Relaxed structures from a DFT study of interstitial B near the interface of amorphous Al2O3 on amorphous InGa3Zn2O8

They can include metastable forms and reference structures, such as a clean host or a free molecule. Learned potentials proposed many of the starting structures, and made any amorphous part.

A periodic cell (Al104BGa60In20O316Zn40, charge +2, net moment 1 μB), relaxed in HSE06:
541
Lattice="11 11 0 -11 11 0 0 0 25.3497" pbc="T T T"
Ga -2.639 3.933 0.207
O -3.138 9.313 0.18
In 2.476 3.914 0.342
O 7.851 9.304 0.283
O 0.314 9.911 0.277
In 2.516 14.903 0.314
O 0.283 20.943 0.287
O 5.589 7.127 0.682
O -5.381 7.165 0.708
Zn -3.621 11.144 0.697
Zn 7.489 11.258 0.697
Zn -7.399 11.735 0.66
Zn 3.544 11.707 0.69
Ga -1.403 9.105 0.901
Ga 5.524 16.209 0.941
Ga 3.504 7.255 0.994
Ga -5.117 16.286 1.028
Ga 3.502 18.344 0.97
Ga -1.435 20.084 1.019
O -2.06 5.49 1.128
O -5.11 14.204 1.122
O 3.672 16.463 1.113
In -0.046 6.208 1.235
O 1.545 7.668 1.178
O 5.729 14.175 1.183
O -1.822 14.825 1.232
O 1.59 18.845 1.248
O 3.772 5.331 1.257
O -3.17 16.784 1.437
B -2.082 16.121 1.519
In 0.189 17.317 1.51
O -2.037 2.863 1.592
Zn -0.098 2.924 1.633
O 0.047 12.129 1.573
Zn 0.041 14.006 1.601
O 0.357 1.04 1.736
O 2.844 13.329 1.68
O -7.984 13.387 1.672
O 3.271 10.144 1.776
O -7.68 10.218 1.764
Zn 1.458 9.597 1.866
Zn -9.533 9.872 1.862
O -2.081 10.522 2.133
O 8.958 10.569 2.176
O -4.774 11.354 2.236
O 6.235 11.372 2.193
O 0.726 4.512 2.342
O -1.141 7.814 2.3
O 0.793 15.506 2.462
O -1.093 18.875 2.501
Ga -4.974 13.115 2.587
Ga 6.024 13.121 2.61
O -7.022 7.869 2.73
O -5.015 5.508 2.777
Zn -2.7 6.406 2.757
O 3.925 7.775 2.76
O -5.203 16.469 2.983
Zn 4.047 4.624 3.143
O -3.74 7.999 3.125
Ga -0.746 11.4 3.076
Ga 10.264 11.459 3.127
Zn -2.315 3.668 3.286
Ga -5.369 7.287 3.317
O 7.181 8.1 3.26
Ga 5.575 7.304 3.444
Ga -8.207 13.037 3.447
Ga -7.117 9.899 3.457
O 0.35 9.87 3.523
In -3.716 10.003 3.525
Ga 3.798 9.962 3.502
In 7.203 10.123 3.545
Ga 2.799 13.086 3.479
O -3.559 13.602 3.647
O 0.464 21.005 3.623
O -6.364 13.693 3.771
O 0.869 6.768 3.916
Ga -0.355 8.131 3.948
O 7.263 13.454 3.924
O 4.632 13.56 3.859
Zn -3.816 15.486 3.945
Zn 4.776 15.59 3.913
O 1.02 17.779 3.863
Zn -2.405 18.128 4.03
Ga -0.034 19.26 4.006
Ga 1.145 4.862 4.104
O 2.79 11.42 4.143
O -8.016 11.425 4.185
Ga 1.301 15.83 4.184
O -1.03 1.899 4.279
O -2.311 5.243 4.304
Zn 2.723 7.197 4.309
O -0.907 12.768 4.295
Zn 2.9 18.14 4.287
O -5.576 9.735 4.425
O 5.34 9.823 4.454
O 1.724 2.977 4.56
O 2.997 5.252 4.618
O 1.771 13.978 4.673
O 3.122 16.222 4.706
O -2.472 16.456 4.822
O -8.072 8.952 4.98
O 2.874 8.979 5.01
O 8.618 10.716 4.977
O -2.435 10.765 4.956
O -5.932 7.208 5.128
Zn 1.498 10.412 5.098
Ga -2.682 12.67 5.053
O 5.028 7.282 5.218
Zn -9.305 10.48 5.186
Ga 8.276 12.554 5.221
Ga -5.659 13.57 5.517
O -1.109 19.018 5.479
O -1.036 8.078 5.615
Ga 5.443 13.472 5.578
O 5.899 15.269 5.625
O -4.942 15.243 5.679
O -4.442 12.247 5.848
Zn -0.271 13.874 5.836
Zn -0.348 2.917 5.917
O 0.467 4.71 5.851
O 0.507 15.72 5.882
Ga -6.435 8.844 5.972
Ga 4.486 8.886 6.03
O 6.606 12.16 6.09
In -3.209 5.006 6.213
Zn 4.833 5.74 6.261
Zn 4.79 16.847 6.415
O -2.284 2.87 6.513
In 2.369 3.889 6.531
O -2.227 13.84 6.494
Zn -0.292 6.402 6.576
In 2.416 14.85 6.624
In 9.131 9.633 6.731
In -1.879 9.669 6.699
O 0.511 10.322 6.69
O -7.021 13.49 6.729
Zn -0.26 17.332 6.677
O 0.559 21.295 6.677
O 4.047 13.465 6.782
In -3.19 15.95 6.759
O -6.531 10.481 6.941
O 4.488 10.481 7.032
Ga -4.752 10.917 7.12
O -3.937 9.284 7.175
O 7.111 9.227 7.272
O 1.315 7.105 7.446
Ga 6.264 10.836 7.364
O 1.377 18.111 7.402
O 0.93 2.474 7.464
O -1.825 5.743 7.464
O 0.948 13.462 7.501
O -4.706 6.064 7.645
O 3.631 5.114 7.677
O -4.787 17.117 7.659
O -6.789 8.095 7.77
Ga 0.824 8.784 7.78
Zn 1.48 11.575 7.831
O 3.621 16.111 7.763
O -1.695 16.845 7.79
Ga 0.89 19.774 7.791
O 4.149 8.124 7.855
Zn -9.556 11.589 7.852
O -2.045 11.283 8.116
O 8.946 11.297 8.123
Ga -6.543 12.96 8.426
O -0.87 19.772 8.404
O -0.915 8.839 8.464
O -4.861 12.173 8.55
Ga 4.464 12.949 8.489
In -2.929 13.168 8.465
In 8.044 13.23 8.5
Zn 2.873 6.736 8.665
Ga 3.827 9.847 8.74
Ga -7.126 9.851 8.656
O 6.146 12.181 8.695
Zn 2.902 17.734 8.705
In -4.816 7.895 8.75
In 6.139 7.885 8.819
O -3.859 15.037 8.79
O -8.964 9.625 8.884
O 1.968 9.659 8.873
O -7.826 11.792 8.911
Ga -5.617 15.888 8.899
O -3.879 4.022 9.04
O 3.168 11.788 8.962
Ga 5.455 15.88 8.957
Ga 0.375 2.776 9.248
Zn -2.223 5.146 9.233
Ga 0.366 13.75 9.271
O -1.354 3.238 9.53
Zn -2.127 16.068 9.493
O -1.377 14.197 9.567
O -6.471 14.33 9.645
O 0.287 0.912 9.74
O -5.558 9.709 9.658
O 5.463 9.74 9.668
O 4.509 14.338 9.678
O 1.638 3.985 9.827
Ga -1.392 10.944 9.83
Ga 9.614 10.996 9.846
O 0.248 11.913 9.793
Ga -1.517 7.929 9.925
O 1.611 14.981 9.85
Ga -1.527 18.897 9.863
O -6.151 6.341 9.964
O 4.836 6.316 9.976
O -3.241 7.356 9.967
O -3.25 18.348 9.992
O -0.968 6.25 10.382
Zn -9.021 11.125 10.418
Zn 1.927 11.114 10.431
Zn -4.711 11.23 10.526
O 2.069 6.967 10.598
Zn 6.306 11.262 10.583
O -2.812 12.005 10.561
O 8.217 12.039 10.588
O -0.971 17.303 10.577
O 2.079 17.972 10.591
Ga 3.105 3.373 10.827
Ga 3.093 14.371 10.842
O -1.196 20.478 10.943
O -1.194 9.481 11.007
In 0.738 5.448 11.161
In 0.775 16.441 11.197
O 2.988 9.806 11.319
O -8.014 9.821 11.353
O -8.531 12.8 11.562
O 2.459 12.795 11.571
In -1.856 2.622 11.678
Zn -3.139 6.33 11.742
In -1.852 13.539 11.71
Ga 4.465 6.366 11.785
Zn -3.118 17.347 11.78
Ga 4.469 17.38 11.774
Ga 2.203 8.29 11.906
Ga 2.211 19.297 11.899
O -0.015 3.576 11.968
O 3.575 4.68 12.046
O -0.034 14.547 11.988
O 3.554 15.698 12.048
O -5.663 12.013 12.053
O 5.33 12.033 12.077
O -2.81 15.433 12.108
O -2.792 4.466 12.155
O -4.9 6.908 12.425
O 6.095 6.907 12.428
Zn -7.278 11.12 12.581
Zn 3.718 11.122 12.55
O -0.677 1.133 12.823
Ga -1.128 20.086 12.793
Ga 1.114 1.562 12.852
Ga -1.127 9.098 12.866
O -0.674 12.08 12.859
Ga 1.11 12.546 12.858
O 3.504 7.468 12.977
O -2.486 7.849 12.968
O 0.648 8.332 13.014
O 3.499 18.466 12.977
O -2.5 18.865 12.974
O 0.641 19.312 12.983
O 0.631 5.659 13.281
O 0.677 16.62 13.298
Ga -4.799 12.843 13.408
Ga 6.196 12.866 13.426
Ga 6.743 8.253 13.549
O -9.008 11.076 13.54
O 2.009 11.063 13.527
Ga -4.24 8.242 13.556
O -2.954 13.096 13.618
O 8.041 13.114 13.623
Al 0.067 4.068 13.689
O -4.99 14.654 13.672
O 6.002 14.673 13.679
Al 0.071 15.044 13.704
Al -3.171 4.095 13.84
O -4.432 10.034 13.794
O 6.552 10.043 13.784
Zn -6.861 15.134 13.777
Al -3.169 15.082 13.817
Zn 4.129 15.148 13.777
O 1.3 2.879 14.083
O 1.302 13.854 14.093
Al 0.72 7.057 14.291
Al 0.732 18.045 14.265
O 9.732 10.038 14.363
O -1.268 10.02 14.452
O -1.44 4.031 14.596
Ga -1.535 11.933 14.612
Ga 9.454 11.958 14.567
O -1.445 15.023 14.591
O -3.484 5.603 14.801
Al -7.241 7.493 14.832
Al 3.761 7.488 14.828
O -3.477 16.593 14.789
O 4.242 5.703 15.021
O 4.227 16.704 15.025
O -5.207 7.61 15.096
O 5.808 7.61 15.102
O -7.618 9.295 15.086
O 3.405 9.292 15.086
O -5.464 12.354 15.115
O 5.537 12.362 15.129
Al -8.983 10.464 15.176
Al 2.046 10.468 15.164
O 2.118 6.772 15.266
O -0.647 7.277 15.344
Al -4.504 10.837 15.33
Al 6.497 10.845 15.322
O 2.109 17.785 15.271
O -0.658 18.271 15.282
O 3.33 3.427 15.501
O 3.318 14.43 15.511
Al -5.101 5.786 15.633
Al -5.089 16.786 15.63
Al -2.211 6.49 15.748
Al -2.206 17.483 15.738
Al -1.032 19.991 15.828
O -0.44 1.901 15.879
Al 1.465 2.511 15.855
Al 2.591 5.117 15.889
O -2.911 11.366 15.921
O 8.102 11.354 15.901
O -0.428 12.9 15.902
Al 1.482 13.51 15.864
Al 2.575 16.125 15.887
Al -1.016 8.988 15.959
O 0.717 9.648 16.041
O -8.7 11.958 16.045
O 2.329 11.958 16.049
O 0.893 4.276 16.14
O -2.703 8.215 16.091
O 0.874 15.274 16.131
O -2.681 19.224 16.081
O 0.663 20.647 16.053
Al -6.172 13.692 16.167
Al 4.82 13.697 16.178
Al -1.128 3.559 16.394
Al -1.1 14.571 16.401
O -5.235 9.8 16.527
O 5.782 9.801 16.52
O -5.129 15.119 16.487
O 5.861 15.12 16.483
Al -4.378 8.208 16.736
Al 6.646 8.219 16.73
Al -6.903 9.356 16.729
Al 4.118 9.352 16.725
O -2.838 2.852 16.94
O -1.952 5.168 16.931
O -2.817 13.861 16.944
O -1.93 16.177 16.932
O -6.89 7.644 16.991
O 4.114 7.642 16.999
O -4.246 6.367 17.173
O -4.216 17.371 17.167
Al -3.591 15.403 17.346
Al -3.611 4.399 17.355
Al -2.933 12.207 17.484
Al 8.067 12.193 17.472
O 2.72 5.306 17.628
O -8.088 10.176 17.614
O 2.96 10.187 17.632
O -6.622 12.911 17.642
O 2.711 16.312 17.622
O 4.397 12.934 17.67
O 1.618 2.514 17.812
Al 1.209 9.612 17.773
O 1.632 13.524 17.815
Al 1.156 20.592 17.8
Al -8.262 11.999 17.916
Al 2.773 12.013 17.922
Al 2.953 6.982 18.143
O -0.726 9.107 18.096
Al 2.964 17.98 18.149
O -0.619 3.445 18.218
Al 1.249 4.336 18.204
O 1.485 7.947 18.226
O -0.61 14.456 18.249
Al 1.275 15.344 18.246
O -0.693 20.088 18.224
O -4.364 11.603 18.336
O 6.637 11.602 18.332
O 1.495 18.934 18.259
O -4.065 8.522 18.46
O 6.954 8.538 18.453
O -1.54 11.812 18.501
O 9.448 11.791 18.499
Al 0.007 1.79 18.563
O 0.201 5.723 18.572
O -10.028 11.188 18.615
O 0.989 11.194 18.599
Al 0.028 12.802 18.573
O 0.215 16.721 18.636
Al -3.653 6.82 18.92
Al -3.649 17.842 18.919
Al -1.442 5.043 18.957
Al -0.156 7.42 18.951
Al -1.429 16.048 18.986
Al -0.153 18.427 19.006
O -3.393 4.755 19.075
O -1.913 6.853 19.089
O -3.394 15.726 19.077
O -1.918 17.832 19.122
Al -5.8 12.501 19.173
Al 5.232 12.533 19.21
Al -1.439 10.236 19.339
Al -4.527 10.039 19.372
Al 6.487 10.059 19.381
Al 9.548 10.234 19.386
O -6.184 9.334 19.631
O 4.853 9.332 19.674
O -7.506 11.883 19.652
O 3.503 11.898 19.668
O 3.548 6.82 19.776
O 3.603 17.798 19.761
O 1.94 4.241 20.009
O 6.045 6.416 20.042
O 2.012 15.239 20.011
O -4.927 6.418 20.082
O -4.993 13.872 20.097
O 6.06 13.889 20.126
O -2.939 10.048 20.221
O 0.529 1.867 20.28
O 8.048 10.038 20.257
O 0.574 12.882 20.292
Al -4.8 15.672 20.429
Al -9.951 11.13 20.503
Al 1.106 11.125 20.474
Al 6.25 15.68 20.501
Al -5.997 7.807 20.611
Al 5.013 7.804 20.642
O -8.832 9.725 20.61
O 2.213 9.701 20.574
O -5.212 11.416 20.617
O 5.818 11.445 20.627
O -1.138 4.693 20.691
Al 3.007 5.473 20.744
O 0.288 7.471 20.672
Al -7.146 10.418 20.675
Al 3.884 10.438 20.683
O 0.264 18.467 20.733
O -0.449 10.3 20.762
O -1.142 15.71 20.756
Al 3.065 16.476 20.768
O -0.496 21.318 20.83
Al 1.381 3.043 21.19
Al 1.469 14.042 21.207
O 4.445 4.586 21.317
Al -4.431 12.781 21.43
O 4.483 15.585 21.371
Al 0.149 5.802 21.526
Al 1.853 8.104 21.508
Al 6.659 12.799 21.468
O -4.66 8.527 21.603
O 6.375 8.482 21.647
Al 0.224 16.797 21.588
Al 1.818 19.137 21.555
O 1.914 6.217 21.9
O -7.299 8.248 21.869
O 3.703 8.183 21.89
Al -3.285 9.47 21.858
Al 7.71 9.506 21.917
O -2.723 13.164 21.894
Al -2.166 14.925 21.936
O -3.736 15.792 21.923
O 1.987 17.282 21.892
O -3.723 4.844 22.021
O 8.334 13.302 21.974
Al -2.059 4.143 22.123
O -8.238 13.418 22.17
O 2.827 13.397 22.196
O 1.148 11.326 22.268
O -9.911 11.365 22.306
O 0.529 3.975 22.38
O 0.701 15.069 22.371
O -7 10.935 22.493
O 4.022 10.887 22.498
Al -0.226 10.097 22.556
Al -6.822 14.378 22.565
Al 4.24 14.362 22.624
Al -0.291 21.154 22.628
O -1.785 8.999 22.686
O -1.05 5.996 22.823
O -5.327 13.431 22.824
O 5.721 13.422 22.844
O -1.802 20.007 22.774
O -3.823 10.966 22.864
O 7.2 11.038 22.878
O 0.947 8.766 23.034
Al -8.44 11.83 23.023
Al 2.596 11.812 23.03
O -0.725 17.058 23.065
O 0.891 19.805 23.088
Al -2.478 12.098 23.344
Al -4.311 16.744 23.315
Al -4.345 5.737 23.421
O -5.904 6.391 23.436
O 5.128 6.367 23.39
Al -1.642 7.438 23.549
Al -6.72 7.895 23.462
Al 4.326 7.88 23.475
Al -5.552 10.761 23.517
Al 5.472 10.767 23.543
Al 8.502 12.32 23.47
Al -1.56 18.455 23.64
O -1.672 14.772 23.66
O -0.933 11.397 23.79
O -1.696 3.751 23.925
O 10.022 11.48 23.889
Al 0.058 4.038 24.03
O -3.324 7.073 24.006
Al 0.048 15.305 23.966
O -3.267 18.009 24.031
O -5.56 9.122 24.159
O 5.497 9.098 24.158
O -6.996 14.462 24.334
O 4.11 14.471 24.383
O -4.339 15.442 24.611
O 2.962 19.005 24.635
O 3.006 7.946 24.652
O -8.833 11.634 24.699
O 2.13 11.663 24.69
Al -5.415 13.651 24.707
O -4.309 4.568 24.825
Al 1.161 8.357 24.777
O -3.244 12.737 24.84
Al 5.755 13.56 24.755
Al 1.137 19.411 24.832
O 5.146 11.835 24.912
O -5.762 11.872 24.907
O 7.561 12.871 24.874
O 0.967 5.199 24.994
O -0.644 7.718 24.991
Al -4.349 8.136 25.017
Al 6.694 8.118 25.045
O 0.487 13.757 24.957
O 0.553 2.655 25.056
Al 0.4 11.851 25.13
Ga -2.795 14.498 25.054
O 0.968 16.263 25.148
Al 0.429 0.794 25.194
O -0.671 18.727 25.164
